Computed values

thermal ALD TiSi2 on an Si-terminated C49-TiSi2 (021) substrate (a < c < b axis convention), with a TiI4 dose followed in turn by SiCl4 and H2 doses (doses: 10 Pa for 2 s then 100 Pa for 10 s then 100 Pa for 10 s, with 5 s purges) was studied in a mean-field microkinetic model on optB88-vdW//rev-vdW-DF2 (worse than guessing on published processes) (remark: this model missed its lab check; no growth of TiSi2; that may be false, as this functional puts deposition too far uphill), where its net areal density of Si atoms added per cycle at 100 °C equals 0.00 atoms/nm², its net areal density of Ti atoms added per cycle at 100 °C equals 0.00 atoms/nm², its net areal density of Si atoms added per cycle at 200 °C equals 0.00 atoms/nm², its net areal density of Ti atoms added per cycle at 200 °C equals 0.00 atoms/nm², its net areal density of Si atoms added per cycle at 300 °C equals 0.0084 atoms/nm² and its net areal density of Ti atoms added per cycle at 300 °C equals 0.0088 atoms/nm².